{"compound": "H diffusion along the bcc W Σ3[1-10](111) STGB", "method": "PBEsol", "remark": "the same calculation in r2SCAN missed its lab check", "segregation energy from its most stable site in bulk W (negative if bound) [eV]": -1.21}
{"compound": "O diffusion along the coherent interface of W(001) with TiN(001)", "system": "1:1 supercell match, relative rotation 0°, with the strain (5.9% and 5.9%) applied to TiN", "method": "RPBE", "remark": "the same calculation in r2SCAN missed its lab check; an idealized interface", "segregation energy from its most stable site in bulk W (negative if bound) [eV]": -1.46}